Simulation summary

Within r²SCAN+D3(BJ), W₂TiMoSe₈ (Pmm2, #25) (-1% equibiaxial strain in (010)) is found to have a longest W–X distance (X = first-shell neighbor) of 2.528 angstrom and an ε⊥ (normal to the (010) plane) of 0.438 %. WP2 (Cmc21) (-2.4% biaxial strain in the (001) plane) was studied in DFT (PBE), where its longest W–X distance (X = first-shell neighbor) equals 2.496 angstrom and its ε⊥ (normal to the (001) plane) equals 1.773 %.